Computed values

## tetragonal Sn₂Sc₂Eu₂O in I4/mmm
DFT (r2SCAN) results
nearest neighbours (Sc–O): 2.26 Å
nearest neighbours (Eu–O): 2.77 Å
nearest neighbours (Sc–Sn): 3.07 Å

## triclinic C₉H₁₀NO₁₂Pr in P1̄
r²SCAN+rVV10 results
electrons per atom (filled shells, C 2p): 2.2
band centre from the valence band top (filled shells, C 2p): -5.22 eV
electrons per atom (filled shells, O 2p): 4.8
band centre from the valence band top (filled shells, O 2p): -3.21 eV

## hexagonal In₃Pt₃La in P6₃/m
DFT (r2SCAN) results
nearest neighbours (Pt–In): 2.68 Å
nearest neighbours (La–Pt): 3.13 Å

## Ba2BiRuO6 in Fm-3m
DFT (r2SCAN) results
Curie Weiss temperature: -152 K

## orthorhombic SnInNi₂ in Pmm2
DFT (r2SCAN) results
electrons per atom (filled shells, Ni 3d): 8.9
band centre from the Fermi level (filled shells, Ni 3d): -2.02 eV
electrons per atom (filled shells, In 5s): 1.2
band centre from the Fermi level (filled shells, In 5s): -6.18 eV
electrons per atom (filled shells, In 5p): 2.3
band centre from the Fermi level (filled shells, In 5p): -3.75 eV

## tetragonal NiCrCaAs₂ in I4̄m2
DFT (r2SCAN) results
log moment slope with log volume: 1.17
hydrostatic bulk modulus: 67.2 GPa

## monoclinic AuCu₂La₂ in C2/m
DFT (r2SCAN) results
nearest neighbours (Cu–Cu): 2.43 Å
nearest neighbours (Cu–Au): 2.62 Å
nearest neighbours (La–Cu): 3.11 Å

## Sc3NiCu2 in Cmmm
DFT (r2SCAN) results
volume: 16 Å³/atom